Relaxed structures from a DFT study of these cases:
- C on O's site with added H near the interface of amorphous Al2O3 on amorphous In3GaZn2O8
- C on O's site near the interface of amorphous Al2O3 on amorphous In3GaZn2O8

They can include metastable forms and reference structures, such as a clean host or a free molecule. Learned potentials proposed many of the starting structures, and made any amorphous part.

A periodic cell (Al52CGa10HIn30O157Zn20, net moment 1 μB), relaxed in r2SCAN:
271
Lattice="11 0 0 0 11 0 0 0 26.1985" pbc="T T T"
O 0.332 10.07 0.204
O 7.54 9.474 0.255
In 8.233 3.506 0.411
O 5.538 7.162 0.629
In 2.556 3.728 0.65
Zn 6.925 0.237 0.802
Zn 3.596 0.325 0.766
O 9.241 5.167 0.996
Ga 5.734 5.271 1.044
In 3.455 7.438 1.092
In 9.394 9.094 1.098
O 5.979 3.18 1.152
O 1.305 7.728 1.157
O 3.859 5.204 1.411
In 0.102 6.012 1.428
Zn 0.048 2.389 1.625
O 9.178 2.218 1.712
O 3.282 9.657 1.723
O 3.305 2.012 1.919
Zn 1.346 9.709 1.946
O 1.046 3.945 2.266
O 5.858 0.095 2.429
O 9.46 7.471 2.423
O 0.871 0.763 2.567
O 8.88 10.5 2.594
O 6.55 5.612 2.744
Zn 8.486 5.699 2.709
In 5.345 2.105 2.796
O 3.937 7.244 3.147
Zn 4.151 5.185 3.409
Ga 10.35 0.064 3.537
Ga 2.358 1.493 3.47
Zn 8.893 2.696 3.542
In 4.322 9.42 3.54
O 0.586 6.477 3.624
O 0.269 9.408 3.635
O 7.182 1.931 3.935
O 9.467 4.478 4.007
Ga 10.227 7.712 4.134
In 7.3 10.664 4.147
O 4.734 3.522 4.211
O 6.2 8.884 4.161
O 3.55 0.31 4.278
In 0.669 4.391 4.313
Zn 2.332 7.096 4.294
O 10.075 1.485 4.627
In 6.477 6.862 4.558
O 2.664 5.26 4.808
O 1.801 2.529 4.891
O 8.595 7.101 5.035
O 3.015 8.669 5.232
Zn 1.258 9.467 5.327
In 6.372 2.836 5.623
O 8.896 10.12 5.585
O 6.903 4.941 5.659
O 10.926 8.06 5.925
Zn 4.352 0.397 6.036
O 6.379 0.416 5.987
In 3.205 3.832 6.122
In 8.995 4.956 6.058
O 0.136 4.728 6.332
O 5.247 6.915 6.266
In 9.222 0.991 6.499
Zn 1.255 1.517 6.533
O 4.56 2.291 6.55
O 8.2 2.9 6.756
In 8.935 8.367 6.868
O 1.301 10.577 6.856
Zn 0.433 6.471 7.042
In 3.934 8.185 7.132
Zn 5.944 5.457 7.294
O 10.718 1.793 7.617
O 2.191 2.803 7.729
O 9.418 6.376 7.656
O 4.342 10.238 7.655
O 1.855 7.604 7.865
O 4.243 4.675 8.007
O 7.216 8.682 8.019
In 6.488 10.693 8
Ga 0.974 9.293 8.108
O 8.401 0.514 8.412
In 4.107 2.523 8.594
O 10.244 9.079 8.776
O 5.988 1.648 8.912
In 7.829 2.75 8.851
O 6.886 4.792 8.906
In 0.404 3.084 9.039
Zn 8.687 5.583 9.264
O 4.381 7.905 9.278
O 9.498 3.835 9.715
O 1.88 9.569 9.737
Zn 2.355 7.351 9.814
In 3.988 10.026 9.871
O 3.172 1.057 10.007
In 4.881 5.233 9.982
In 6.636 8.135 9.958
In 9.311 0.082 10.214
Zn 1.376 0.321 10.238
O 6.08 10.172 10.201
O 1.845 3.793 10.361
O 8.578 7.165 10.446
Ga 10.225 8.029 10.357
O 10.924 1.388 10.479
O 4.681 3.259 10.612
O 0.604 6.885 10.66
Zn 6.026 1.62 10.908
O 8.006 1.681 10.869
Ga 3.042 2.577 11.188
O 3.245 6.175 11.163
O 6.063 6.463 11.172
O 9.919 9.507 11.525
In 9.245 2.942 11.911
In 1.404 5.265 11.897
O 3.734 9.538 12.006
Zn 7.921 6.38 12.179
In 4.52 7.445 12.307
O 10.838 3.996 12.509
O 7.972 4.528 12.638
O 5.451 1.201 12.666
O 6.262 8.552 12.679
Zn 5.556 10.325 12.782
C 2.577 2.467 12.998
O 2.591 3.913 13.234
O 10.063 1.384 13.307
Ga 9.912 9.005 13.324
O 8.706 7.591 13.529
Ga 0.898 1.619 13.602
H 3.314 1.969 13.631
In 2.451 9.404 13.637
O 0.598 8.413 13.798
O 0.833 5.721 14.04
O 3.42 7.5 14.014
Ga 5.931 2.043 14.203
O 5.667 3.89 14.209
Al 10.898 4.277 14.241
Al 7.527 4.24 14.324
O 1.404 0.021 14.46
O 7.727 2.438 14.507
Zn 3.868 4.482 14.477
In 7.112 8.507 14.602
O 6.313 10.446 14.689
O 9.385 9.955 14.848
O 0.673 2.894 14.946
Al 0.697 7.121 15.005
O 9.377 4.552 15.099
In 9.208 1.121 15.251
O 7.224 5.732 15.383
O 3.028 9.387 15.712
O 5.235 1.596 15.922
O 4.018 5.787 15.949
O 10.173 7.284 15.927
Al 3.615 7.651 15.875
Al 8.905 6.03 16.023
O 5.584 7.705 15.964
O 1.897 6.905 16.243
Al 1.797 10.566 16.193
Al 6.134 0.082 16.299
O 2.962 3.543 16.327
Al 9.73 8.997 16.341
Al 5.73 5.886 16.436
Al 1.159 2.662 16.648
O 8.046 8.461 16.642
Al 2.327 5.212 16.729
O 7.817 0.42 16.796
O 2.028 1.148 16.873
O 10.327 2.041 16.89
O 0.275 9.769 16.905
Al 4.505 2.875 16.97
O 0.588 4.376 17.108
O 5.691 4.2 17.241
Al 9.716 3.623 17.448
O 5.469 9.876 17.405
Al 6.496 8.305 17.509
O 8.83 5.206 17.593
O 7.983 2.922 17.868
O 3.828 7.781 17.88
O 6.566 6.438 17.998
Al 7.204 4.485 18.158
O 2.576 10.283 18.236
Al 7.887 1.254 18.353
Al 4.064 9.435 18.363
O 4.172 2.034 18.459
O 2.514 5.339 18.478
Al 0.817 9.664 18.649
Al 2.506 1.137 18.719
O 1.394 2.61 18.76
Al 2.67 7.003 18.962
Al 1.053 4.423 19.1
O 6.436 0.639 19.174
O 10.161 3.543 19.229
O 1.287 8.044 19.158
O 10.113 9.142 19.243
O 6.782 8.59 19.26
O 9.279 0.919 19.398
O 0.76 0.25 19.54
Al 10.836 1.883 19.511
O 10.994 5.81 19.472
Al 7.164 6.863 19.721
O 7.45 4.798 19.905
Al 10.622 7.496 19.917
Al 5.038 1.589 19.978
Al 9.387 5.098 19.977
O 8.876 6.872 20.06
O 4.493 9.409 20.155
Al 6.339 10.046 20.301
Al 9.435 10.383 20.267
O 3.303 0.935 20.421
O 3.377 6.834 20.565
O 1.794 4.343 20.901
O 5.878 6.446 20.892
O 5.871 2.883 20.969
O 7.932 10.24 21.082
O 0.408 1.939 21.254
Al 6.088 4.687 21.334
Al 4.774 7.819 21.314
O 5.527 0.416 21.393
Al 0.919 0.228 21.456
O 2.04 9.858 21.544
Al 3.75 10.532 21.489
O 9.79 4.685 21.649
Al 2.894 5.533 21.646
O 0.106 7.481 21.633
O 10.381 10.43 21.733
O 6.116 8.833 21.988
Al 1.328 3.125 22.091
O 4.315 4.614 22.21
Al 6.469 1.724 22.303
Al 1.659 8.19 22.396
Al 0.062 5.794 22.536
O 3.575 8.302 22.603
O 8.132 2.312 22.689
Al 7.513 9.6 22.668
O 7.138 4.88 22.839
O 1.836 6.333 22.809
O 2.724 2.445 23.006
Al 8.775 4.113 22.985
O 0.594 4.07 23.338
O 3.941 10.94 23.3
O 0.981 0.452 23.428
Al 10.407 10.014 23.429
Al 4.102 3.432 23.518
O 8.935 8.916 23.477
O 6.99 0.104 23.574
O 5.55 2.419 23.686
O 9.779 5.909 23.791
Al 2.613 0.891 23.883
O 0.704 8.834 23.867
O 4.946 6.437 24.101
Al 6.5 5.773 24.248
Al 4.091 7.911 24.224
Al 8.507 1.513 24.258
Al 5.371 10.804 24.349
Al 9.192 7.398 24.432
O 9.796 0.331 24.566
O 9.303 3.366 24.603
O 5.332 9.103 24.832
O 7.497 7.128 24.851
Al 0.032 3.86 24.974
O 3.974 3.392 25.302
O 2.761 8.043 25.349
Al 0.497 0.609 25.36
O 2.317 0.633 25.56
Al 5.653 2.589 25.591
O 6.557 4.606 25.579
Al 0.97 8.414 25.627
O 7.427 1.785 25.652
O 5.155 0.768 25.827
O 10.216 7.779 25.806
Al 6.5 8.222 25.843
O 0.418 2.333 25.86
O 1.002 4.952 25.973

A periodic cell (Al52CGa10HIn30O157Zn20, net moment 1 μB), relaxed in r2SCAN:
271
Lattice="11 0 0 0 11 0 0 0 26.1985" pbc="T T T"
O 7.537 9.479 0.244
O 0.328 10.072 0.201
In 8.223 3.519 0.414
O 5.527 7.172 0.613
In 2.559 3.741 0.656
Zn 6.92 0.244 0.788
Zn 3.587 0.34 0.769
O 9.236 5.178 0.995
Ga 5.728 5.284 1.04
O 5.974 3.188 1.139
In 3.451 7.459 1.103
O 1.299 7.736 1.148
In 9.39 9.101 1.091
O 3.855 5.218 1.42
In 0.102 6.016 1.427
Zn 0.043 2.402 1.63
O 9.171 2.239 1.717
O 3.272 9.672 1.734
O 3.293 2.027 1.922
Zn 1.335 9.717 1.96
O 1.042 3.961 2.271
O 5.857 0.117 2.414
O 9.467 7.481 2.417
O 0.866 0.784 2.578
O 8.883 10.509 2.593
O 6.545 5.63 2.735
Zn 8.481 5.713 2.712
In 5.345 2.118 2.79
O 3.931 7.261 3.163
Zn 4.143 5.186 3.426
Ga 2.346 1.526 3.489
Ga 10.345 0.074 3.551
Zn 8.889 2.718 3.55
O 0.6 6.5 3.617
In 4.293 9.445 3.569
O 0.278 9.428 3.66
O 7.18 1.951 3.95
O 9.466 4.501 4.016
Ga 10.231 7.726 4.128
O 6.186 8.911 4.145
In 7.282 10.691 4.139
O 4.727 3.515 4.203
O 3.541 0.344 4.292
In 0.672 4.427 4.321
Zn 2.336 7.111 4.323
O 10.081 1.508 4.633
In 6.458 6.891 4.552
O 2.68 5.272 4.837
O 1.787 2.559 4.925
O 8.58 7.129 5.028
O 2.989 8.7 5.258
Zn 1.22 9.475 5.409
In 6.331 2.875 5.622
O 6.891 4.983 5.647
O 8.875 10.164 5.579
O 10.894 8.078 5.918
O 6.322 0.435 5.972
Zn 4.302 0.48 6.065
In 8.996 5 6.065
In 3.149 3.862 6.209
O 0.15 4.825 6.323
O 5.235 6.977 6.276
In 9.195 1.04 6.492
Zn 1.198 1.562 6.556
O 4.538 2.355 6.616
O 8.163 2.937 6.751
In 8.926 8.405 6.851
O 1.27 10.637 6.902
Zn 0.434 6.555 7.097
In 3.915 8.245 7.16
Zn 5.918 5.49 7.269
O 10.658 1.878 7.636
O 9.415 6.426 7.676
O 4.284 10.323 7.707
O 2.177 2.753 7.821
O 1.821 7.758 7.94
O 4.206 4.71 8.01
O 7.225 8.742 8.018
In 6.465 10.732 7.977
Ga 1.007 9.492 8.287
O 8.38 0.548 8.395
In 4.052 2.536 8.712
In 7.783 2.763 8.842
O 5.931 1.652 8.911
O 6.894 4.819 8.865
O 10.249 9.19 8.859
In 0.437 2.909 9.207
Zn 8.695 5.589 9.265
O 4.432 7.964 9.261
O 9.477 3.818 9.783
In 4.895 5.308 9.926
Zn 2.362 7.474 9.87
In 6.634 8.2 9.95
O 1.886 9.666 9.925
In 3.972 10.124 9.906
In 9.406 0.098 10.148
O 6.083 10.253 10.215
O 1.861 3.777 10.433
O 8.584 7.194 10.435
Ga 10.227 8.056 10.387
O 3.188 1.169 10.508
O 0.051 1.274 10.575
O 4.778 3.352 10.626
O 0.606 6.911 10.71
O 7.979 1.647 10.814
Zn 6.022 1.425 10.891
O 3.271 6.23 11.117
O 6.112 6.476 11.136
Zn 1.523 0.168 11.238
Ga 3.199 2.844 11.433
O 9.918 9.527 11.556
In 9.062 3.026 11.865
In 1.466 5.286 11.884
O 3.907 9.4 11.943
Zn 7.907 6.474 12.181
In 4.616 7.39 12.319
O 10.917 3.742 12.513
O 5.325 1.221 12.678
O 8.015 4.62 12.705
O 6.366 8.534 12.679
Zn 5.542 10.304 12.799
O 2.81 3.819 12.921
Ga 0.558 1.959 13.146
O 9.793 1.428 13.221
Ga 9.912 9.007 13.329
C 1.806 0.45 13.375
In 2.459 9.309 13.478
H 2.783 0.897 13.62
O 8.759 7.555 13.575
O 0.595 8.412 13.798
O 0.779 5.713 13.927
O 3.415 7.441 13.958
Ga 5.897 2.053 14.192
O 5.655 3.905 14.19
Al 10.867 4.282 14.242
Al 7.487 4.243 14.351
Zn 3.808 4.387 14.401
O 1.067 0.079 14.572
O 7.675 2.455 14.552
In 7.151 8.517 14.608
O 6.312 10.444 14.671
O 0.791 2.902 14.751
O 9.338 9.921 14.856
Al 0.681 7.098 14.96
In 9.171 1.083 15.206
O 9.392 4.537 15.151
O 7.224 5.721 15.396
O 2.966 9.388 15.575
Al 3.599 7.635 15.811
O 5.215 1.577 15.907
O 4.009 5.756 15.889
O 10.195 7.264 15.931
O 5.571 7.693 15.929
Al 8.889 6.054 16.041
O 2.977 3.517 16.24
O 1.893 6.863 16.171
Al 1.767 10.544 16.182
Al 6.119 0.073 16.284
Al 9.73 8.972 16.348
Al 5.706 5.866 16.409
Al 1.167 2.619 16.475
O 8.054 8.386 16.644
O 10.346 2.06 16.728
Al 2.344 5.183 16.685
O 7.809 0.386 16.781
O 2.047 1.142 16.838
Al 4.502 2.861 16.944
O 0.259 9.758 16.904
O 0.617 4.33 16.999
O 5.686 4.182 17.217
Al 9.729 3.616 17.362
O 5.452 9.854 17.375
Al 6.476 8.277 17.488
O 8.834 5.201 17.598
O 7.997 2.904 17.811
O 3.793 7.776 17.823
O 6.538 6.422 17.978
Al 7.204 4.46 18.13
O 2.565 10.267 18.178
Al 7.884 1.243 18.326
Al 4.052 9.418 18.347
O 4.169 2.04 18.441
O 2.512 5.315 18.433
Al 0.812 9.651 18.64
Al 2.506 1.141 18.686
O 1.398 2.593 18.763
Al 2.663 6.981 18.93
O 6.431 0.632 19.146
Al 1.062 4.39 19.07
O 1.285 8.028 19.13
O 10.171 3.524 19.158
O 6.772 8.575 19.235
O 10.109 9.128 19.227
O 9.292 0.91 19.353
O 0.002 5.79 19.421
O 0.763 0.235 19.527
Al 10.85 1.877 19.503
Al 7.159 6.843 19.696
O 7.443 4.775 19.876
Al 9.388 5.076 19.918
Al 10.62 7.474 19.886
Al 5.036 1.58 19.96
O 8.876 6.85 20.017
O 4.482 9.392 20.129
Al 9.437 10.378 20.245
Al 6.334 10.031 20.281
O 3.302 0.915 20.387
O 3.379 6.816 20.53
O 1.788 4.337 20.882
O 5.878 6.432 20.873
O 5.869 2.868 20.959
O 7.929 10.241 21.055
O 0.401 1.931 21.246
Al 6.086 4.672 21.319
Al 4.773 7.803 21.294
Al 0.919 0.219 21.443
O 5.521 0.403 21.367
O 2.038 9.847 21.526
Al 3.748 10.523 21.471
O 9.792 4.673 21.603
Al 2.891 5.526 21.625
O 0.104 7.468 21.6
O 10.377 10.426 21.715
O 6.116 8.828 21.953
Al 1.321 3.123 22.078
O 4.31 4.606 22.192
Al 6.469 1.707 22.3
Al 1.652 8.183 22.38
Al 0.054 5.788 22.503
O 3.572 8.286 22.583
Al 7.505 9.605 22.647
O 8.132 2.317 22.678
O 7.135 4.88 22.822
O 1.829 6.326 22.785
O 2.716 2.444 22.995
Al 8.781 4.132 22.963
O 0.579 4.068 23.323
O 3.934 10.936 23.281
O 0.978 0.442 23.412
Al 10.402 10.021 23.416
O 6.967 0.105 23.544
Al 4.096 3.431 23.508
O 8.927 8.924 23.459
O 5.542 2.418 23.674
O 9.753 5.912 23.743
O 0.695 8.827 23.849
Al 2.607 0.887 23.871
O 4.942 6.434 24.079
Al 6.497 5.774 24.234
Al 4.085 7.907 24.212
Al 8.529 1.552 24.255
Al 5.361 10.805 24.338
Al 9.186 7.402 24.411
O 9.795 0.34 24.554
O 9.302 3.375 24.591
O 7.492 7.132 24.835
O 5.33 9.102 24.811
Al 0.036 3.851 24.968
O 3.968 3.398 25.293
O 2.759 8.047 25.342
Al 0.493 0.608 25.36
O 2.314 0.631 25.548
O 7.427 1.794 25.638
Al 5.649 2.593 25.58
O 6.553 4.615 25.57
Al 0.966 8.416 25.618
O 5.148 0.771 25.815
O 10.21 7.783 25.787
Al 6.496 8.227 25.83
O 0.407 2.328 25.858
O 0.998 4.948 25.965

A periodic cell (Al52CGa10HIn30O157Zn20, charge +4, net moment 1 μB), relaxed in r2SCAN:
271
Lattice="11 0 0 0 11 0 0 0 26.1985" pbc="T T T"
O 7.54 9.468 0.313
O 0.31 10.055 0.251
In 8.266 3.461 0.473
In 2.592 3.764 0.676
O 5.578 7.177 0.691
Zn 6.857 0.206 0.823
Zn 3.568 0.354 0.768
O 9.265 5.111 1.117
Ga 5.78 5.288 1.066
In 3.489 7.459 1.104
In 9.396 9.088 1.137
O 6.019 3.19 1.2
O 1.33 7.714 1.188
O 3.899 5.228 1.447
In 0.113 6.015 1.431
Zn 0.089 2.438 1.643
O 9.232 2.225 1.838
O 3.294 9.681 1.753
O 3.346 2.03 1.958
Zn 1.357 9.69 1.955
O 1.097 3.981 2.317
O 5.872 0.108 2.525
O 9.487 7.459 2.476
O 0.894 0.795 2.607
O 8.922 10.476 2.708
O 6.577 5.618 2.82
Zn 8.518 5.686 2.793
In 5.396 2.139 2.85
O 3.988 7.279 3.191
Zn 4.186 5.21 3.417
Ga 2.381 1.52 3.486
In 4.386 9.486 3.534
Ga 10.411 0.094 3.572
Zn 9.003 2.672 3.673
O 0.613 6.494 3.735
O 0.292 9.408 3.657
O 7.25 1.942 3.987
O 9.584 4.462 4.173
Ga 10.241 7.733 4.178
In 7.367 10.688 4.228
O 4.756 3.551 4.265
Zn 2.384 7.136 4.311
O 6.216 8.938 4.281
O 3.524 0.326 4.351
In 0.745 4.423 4.372
In 6.474 6.899 4.568
O 10.172 1.429 4.806
O 1.833 2.565 4.933
O 2.679 5.305 4.889
O 8.589 7.087 5.093
O 3.073 8.702 5.3
Zn 1.322 9.455 5.296
In 6.542 2.744 5.743
O 6.933 4.854 5.748
O 8.861 10.128 5.768
Zn 4.406 0.433 6.047
In 3.381 3.812 6.032
O 10.924 8.085 5.981
O 6.409 0.456 6.056
In 9 4.983 6.139
O 5.353 6.973 6.35
Zn 1.384 1.518 6.574
O 4.676 2.314 6.632
In 9.538 0.869 6.735
O 0.197 4.659 6.673
O 0.963 10.647 6.731
O 8.453 2.84 6.857
In 8.87 8.371 6.941
Zn 0.444 6.544 7.06
In 4.01 8.253 7.179
Zn 5.965 5.453 7.318
O 2.28 2.87 7.675
O 9.408 6.408 7.699
O 4.331 10.333 7.7
O 1.878 7.671 7.873
Ga 0.921 9.32 8.037
O 4.253 4.739 8.055
In 6.512 10.77 8.062
O 0.001 1.609 8.23
O 7.195 8.766 8.2
O 8.483 0.528 8.541
In 4.183 2.607 8.646
In 0.457 3.644 8.61
O 10.209 9.103 8.749
In 7.91 2.785 8.911
O 6.911 4.775 8.938
O 6.058 1.74 8.968
Zn 8.63 5.65 9.301
O 4.306 8.022 9.365
O 1.786 9.928 9.541
Zn 1.267 0.82 9.55
O 9.594 3.933 9.707
Zn 2.407 7.345 9.772
In 3.834 10.165 9.894
In 4.94 5.293 9.979
O 3.09 1.307 10.13
In 6.627 8.344 10.167
In 9.42 0.177 10.344
Ga 10.174 8.095 10.316
O 5.937 10.375 10.257
O 1.641 3.9 10.376
O 8.551 7.212 10.475
O 0.605 7.004 10.585
O 4.65 3.379 10.68
Zn 6.076 1.487 10.94
O 8.08 1.759 10.907
O 0.175 1.035 11.153
Ga 2.966 2.881 11.164
O 3.191 6.134 11.191
O 6.048 6.531 11.159
O 9.782 9.486 11.555
In 9.242 3.135 11.916
In 1.221 5.429 11.857
O 3.653 9.523 11.969
Zn 7.863 6.374 12.154
In 4.492 7.467 12.255
O 7.828 4.529 12.543
O 6.245 8.659 12.544
O 5.22 1.262 12.639
O 10.849 4.08 12.642
Zn 5.405 10.376 12.81
Ga 0.425 0.964 12.984
O 2.702 3.354 12.999
Ga 9.825 8.878 13.316
O 9.781 1.543 13.385
O 8.59 7.519 13.543
In 2.347 9.248 13.534
O 0.519 8.191 13.625
C 2.094 2.369 13.716
O 3.438 7.453 13.975
H 2.766 1.591 14.079
O 5.543 3.943 14.069
O 1.169 5.584 14.057
Ga 5.78 2.098 14.161
Al 7.441 4.249 14.249
O 1.181 10.85 14.227
Al 0.025 4.254 14.445
Zn 3.797 4.534 14.408
O 7.55 2.474 14.534
O 1.141 2.734 14.566
In 7.026 8.511 14.559
O 6.254 10.45 14.644
O 9.356 9.913 14.79
O 9.334 4.562 14.91
Al 0.705 7.027 14.953
In 8.978 1.078 15.237
O 7.157 5.708 15.315
O 2.961 9.405 15.569
O 10.154 7.226 15.818
O 5.136 1.582 15.871
O 3.968 5.789 15.907
Al 8.858 5.99 15.901
Al 3.59 7.673 15.856
O 5.546 7.7 15.919
Al 1.699 10.512 16.091
O 2.974 3.526 16.226
O 1.877 6.97 16.215
Al 6.027 0.07 16.266
Al 9.7 8.934 16.286
O 0.588 4.382 16.374
Al 5.691 5.876 16.402
O 10.342 2.157 16.543
Al 1.209 2.642 16.568
Al 2.278 5.225 16.597
O 8.018 8.427 16.58
O 1.986 1.093 16.733
O 7.718 0.389 16.787
O 0.229 9.731 16.845
Al 4.482 2.866 16.951
O 5.667 4.185 17.189
Al 9.588 3.536 17.374
O 5.415 9.844 17.364
O 8.796 5.141 17.459
Al 6.481 8.293 17.483
O 7.936 2.866 17.836
O 3.791 7.759 17.834
O 6.547 6.419 17.953
Al 7.176 4.475 18.117
O 2.554 10.255 18.162
Al 7.807 1.206 18.363
O 4.121 2.019 18.428
O 2.361 5.295 18.357
Al 4.036 9.404 18.368
O 1.35 2.653 18.559
Al 0.798 9.641 18.605
Al 2.475 1.089 18.663
Al 2.627 6.954 18.906
O 10.172 3.524 19.105
O 1.26 8.013 19.108
O 6.368 0.608 19.165
O 6.762 8.576 19.23
O 10.111 9.139 19.224
O 9.275 0.895 19.314
Al 1.095 4.385 19.264
O 0.78 0.276 19.45
Al 10.822 1.863 19.479
O 10.995 5.756 19.473
Al 7.152 6.846 19.69
O 7.458 4.774 19.857
Al 10.616 7.476 19.895
Al 4.992 1.581 19.981
Al 9.366 5.074 19.967
O 8.876 6.847 19.987
O 4.463 9.383 20.142
Al 9.409 10.367 20.245
Al 6.307 10.015 20.312
O 3.258 0.917 20.39
O 3.366 6.766 20.499
O 1.855 4.279 20.916
O 5.874 6.421 20.867
O 5.853 2.871 20.966
O 7.91 10.253 21.067
O 0.446 1.954 21.177
Al 4.758 7.79 21.28
Al 0.937 0.226 21.426
O 5.486 0.408 21.391
Al 6.076 4.671 21.351
O 2.032 9.832 21.518
Al 3.738 10.524 21.485
O 9.784 4.649 21.628
O 0.086 7.469 21.613
Al 2.911 5.528 21.669
O 10.382 10.451 21.688
O 6.104 8.824 21.948
Al 1.338 3.085 22.133
O 4.324 4.616 22.246
Al 6.458 1.709 22.315
Al 1.639 8.175 22.39
Al 0.035 5.786 22.532
O 3.564 8.229 22.585
O 8.126 2.307 22.705
Al 7.499 9.593 22.661
O 7.134 4.875 22.846
O 1.805 6.308 22.79
O 2.739 2.438 23.042
Al 8.772 4.108 23.001
O 0.569 4.045 23.339
O 3.923 10.905 23.306
O 0.975 0.469 23.374
Al 10.406 10.027 23.395
O 8.935 8.92 23.46
O 6.972 0.097 23.57
Al 4.114 3.43 23.557
O 5.555 2.406 23.714
O 9.752 5.904 23.772
Al 2.599 0.865 23.885
O 0.695 8.838 23.867
O 4.95 6.421 24.172
Al 4.092 7.899 24.225
Al 8.503 1.508 24.275
Al 6.513 5.764 24.273
Al 9.198 7.405 24.43
Al 5.359 10.799 24.359
O 9.803 0.323 24.562
O 9.295 3.363 24.634
O 5.34 9.094 24.837
O 7.508 7.13 24.865
Al 0.035 3.828 24.986
O 3.998 3.391 25.344
Al 0.47 0.592 25.389
O 2.765 8.049 25.363
O 2.287 0.592 25.557
Al 5.678 2.592 25.621
O 6.593 4.601 25.617
Al 0.97 8.406 25.634
O 7.442 1.765 25.697
O 10.222 7.755 25.829
O 5.157 0.758 25.856
O 0.399 2.31 25.89
Al 6.511 8.22 25.854
O 1.001 4.923 25.992
